Simulation summary

crystal  space group  case  functional  result
CuAs₂O₆  P1̄  -  vdW-DF  magnetic moment per atom 0.11 μB/atom
CoPtNi₂Si₄  Pmm2  -  PET-OMat-S (machine-learned potential)  E_f -0.46 eV atom⁻¹
ε-indium(III) sulfide  -  +1.8% shear strain between [11-20] and [1-100]  GLLB-SC  conduction-band effective mass 0.11 m_e
Mg2AgO6I  R3  -  PBEsol  cell volume per atom 11.2 A^3/atom